DFT results

[harmonic transition-state theory on optB88-vdW//rev-vdW-DF2] reaction Sc(MeCp)3* + H* → Sc(MeCp)2* + MeCpH* on Al/Sc-terminated Al3Sc(111), MeCpH: 1-methylcyclopentadiene (remark: the same calculation in rev-vdW-DF2 missed its lab check on barriers; the saddle is only one stage's, and another may be higher; DFT didn't follow the whole path): log10 of the forward rate constant in s⁻¹ (200 °C, per site at unit coverages) = -1.3, log10 of the forward rate constant in s⁻¹ (300 °C, per site at unit coverages) = 1.2, log10 of the forward rate constant in s⁻¹ (400 °C, per site at unit coverages) = 2.9, log10 of the backward rate constant in s⁻¹ (300 °C, per site at unit coverages) = 3.8
[harmonic transition-state theory on rev-vdW-DF2] Al(N(CH3)2)F* decomposition to AlF* and N(CH3)2* on the Al termination of Al3Ti(110) (remark: this method missed its lab check on barriers): log10 of the forward rate constant in s⁻¹ (200 °C) = 3.6, log10 of the forward rate constant in s⁻¹ (300 °C) = 5.3, log10 of the forward rate constant in s⁻¹ (400 °C) = 6.5, log10 of the backward rate constant in s⁻¹ (300 °C, per site at unit coverages) = 8.5